Calculated properties

AlVTa in Imma, #74 by r2SCAN meta-GGA → lattice constant a 4.971 angstrom, length of lattice vector b 5.077 angstrom, unit-cell edge length c 7.310 angstrom
rhombohedral BiBaO3, P_O defect, substituted fraction x = 1/18 by r2SCAN meta-GGA → lattice constant a 6.242 angstrom, unit-cell edge length c 15.27 angstrom, ⟨d_NN⟩ (dopant site, 2-fold coordination) 2.563 angstrom, change in cell volume per atom 3.401 %
InAgMgTe3 in P1, #1 by HSE06 hybrid DFT → lattice constant a 4.579 angstrom, length of lattice vector b 6.509 angstrom, unit-cell edge length c 7.926 angstrom, crystallographic density D_x 5.115 g/cc, mean nearest-neighbor separation 2.781 angstrom, Ag–neighbour distance averaged over the 4 closest atoms 2.811 angstrom
CoTi in Pm-3m, #221, Al_Co defect, substituted fraction x = 1/16 by DFT (PBEsol) → lattice constant a 2.954 angstrom, ⟨d_NN⟩ (dopant site, 8-fold coordination) 2.638 angstrom, change in cell volume per atom 1.436 %
Ag6Pt5 in Cm, #8 by r2SCAN meta-GGA → lattice constant a 14.66 angstrom, length of lattice vector b 2.795 angstrom, unit-cell edge length c 8.704 angstrom
cubic perovskite SrFeO3 in Pm-3m, Cd substituting for Fe, 1 in 7 by r2SCAN meta-GGA → lattice constant a 3.872 angstrom, ⟨d_NN⟩ (dopant site, 6-fold coordination) 2.145 angstrom, change in cell volume per atom 3.565 %
SnPbS2 in P3m1, #156, In_Pb defect, substituted fraction x = 1/9 by r²SCAN+rVV10 → lattice constant a 3.956 angstrom, unit-cell edge length c 7.783 angstrom, ⟨d_NN⟩ (dopant site, 3-fold coordination) 2.710 angstrom, change in cell volume per atom -1.634 %
Zn2HgMgS4 in I-42m, #121, Sb_S defect, substituted fraction x = 1/16 by r2SCAN meta-GGA → lattice constant a 5.547 angstrom, unit-cell edge length c 11.58 angstrom, ⟨d_NN⟩ (dopant site, 4-fold coordination) 2.645 angstrom, change in cell volume per atom 2.267 %
In3Ca9O2 in P-3m1, #164, Sn_In defect (site 2 of 2), substituted fraction x = 1/6 by r2SCAN meta-GGA → lattice constant a 6.984 angstrom, unit-cell edge length c 8.536 angstrom, ⟨d_NN⟩ (dopant site, 12-fold coordination) 3.484 angstrom, change in cell volume per atom -0.625 %
AgInSe2 in R-3m, Pb substituting for Ag, 14.3% Pb by r2SCAN meta-GGA → lattice constant a 3.989 angstrom, unit-cell edge length c 20.11 angstrom, ⟨d_NN⟩ (dopant site, 6-fold coordination) 2.967 angstrom, change in cell volume per atom 2.394 %
ordered CdS0.75Te0.25 in Pm, #6, Tl_Cd defect (site 2 of 4), substituted fraction x = 1/16 by r2SCAN meta-GGA → lattice constant a 7.017 angstrom, length of lattice vector b 4.304 angstrom, unit-cell edge length c 7.440 angstrom, ⟨d_NN⟩ (dopant site, 4-fold coordination) 2.798 angstrom, change in cell volume per atom 1.686 %
ordered Cd0.4Zn0.6S in Cm, #8, As_S defect (next to 4 Zn), substituted fraction x = 1/15 by r2SCAN meta-GGA → lattice constant a 6.847 angstrom, length of lattice vector b 19.98 angstrom, unit-cell edge length c 3.942 angstrom, ⟨d_NN⟩ (dopant site, 4-fold coordination) 2.413 angstrom, change in cell volume per atom 0.970 %
Co2Ti3 in P4/mmm, #123, Fe_Co defect (13-fold site), substituted fraction x = 1/16 by DFT (PBEsol) → lattice constant a 2.942 angstrom, unit-cell edge length c 15.49 angstrom, ⟨d_NN⟩ (dopant site, 13-fold coordination) 2.690 angstrom, change in cell volume per atom -0.005 %
Au2MgSrGe2 in C2/m, #12, Cu_Au defect, substituted fraction x = 1/8 by r2SCAN meta-GGA → lattice constant a 7.620 angstrom, length of lattice vector b 4.395 angstrom, unit-cell edge length c 7.529 angstrom, ⟨d_NN⟩ (dopant site, 7-fold coordination) 2.679 angstrom, change in cell volume per atom -0.814 %
Li2KF3 in I4/mmm, #139 by HSE06 hybrid DFT → lattice constant a 3.780 angstrom, unit-cell edge length c 9.771 angstrom, crystallographic density D_x 2.616 g/cc, mean nearest-neighbor separation 2.042 angstrom, shortest interatomic distance 1.878 angstrom
MoRh4 in C2/m by r2SCAN meta-GGA → lattice constant a 8.546 angstrom, length of lattice vector b 3.837 angstrom, unit-cell edge length c 6.043 angstrom
L12 Fe3Ge, Pt_Ge defect, substituted fraction x = 1/8 by DFT (PBEsol) → lattice constant a 3.598 angstrom, ⟨d_NN⟩ (dopant site, 12-fold coordination) 2.574 angstrom, change in cell volume per atom 1.277 %
Y4As3Te in Pmmm, #47, I_Te defect, substituted fraction x = 1/4 by r2SCAN meta-GGA → lattice constant a 4.158 angstrom, length of lattice vector b 5.915 angstrom, unit-cell edge length c 8.408 angstrom, ⟨d_NN⟩ (dopant site, 6-fold coordination) 3.115 angstrom, change in cell volume per atom 0.138 %
Al3Sc4N7 in Cm, #8 by r2SCAN meta-GGA → lattice constant a 10.13 angstrom, length of lattice vector b 3.057 angstrom, unit-cell edge length c 9.201 angstrom
full-Heusler Co2MnSi, Ga_Si defect, substituted fraction x = 1/8 by r2SCAN meta-GGA → lattice constant a 5.593 angstrom, ⟨d_NN⟩ (dopant site, 8-fold coordination) 2.468 angstrom, change in cell volume per atom 0.509 %
GaBa4 in I4/m, #87 by r2SCAN meta-GGA → lattice constant a 11.00 angstrom, unit-cell edge length c 4.217 angstrom, crystallographic density D_x 4.031 g/cc, mean nearest-neighbor separation 3.464 angstrom, shortest interatomic distance 3.464 angstrom
Ga3InP3As in Cm, #8, Sb_P defect (site 2 of 4), substituted fraction x = 1/12 by r2SCAN meta-GGA → lattice constant a 7.992 angstrom, length of lattice vector b 15.99 angstrom, unit-cell edge length c 5.665 angstrom, ⟨d_NN⟩ (dopant site, 4-fold coordination) 2.623 angstrom, change in cell volume per atom 2.229 %
CoAuS2 in P63/mmc, #194 by r2SCAN meta-GGA → lattice constant a 3.356 angstrom, unit-cell edge length c 13.81 angstrom, crystallographic density D_x 7.886 g/cc, mean nearest-neighbor separation 2.264 angstrom, shortest interatomic distance 2.248 angstrom
FeIr3Rh12 in P4/mmm, Ag substituting for Rh (site 1 of 5), 8.33% Ag by r2SCAN meta-GGA → lattice constant a 3.825 angstrom, unit-cell edge length c 15.25 angstrom, ⟨d_NN⟩ (dopant site, 12-fold coordination) 2.726 angstrom, change in cell volume per atom 1.430 %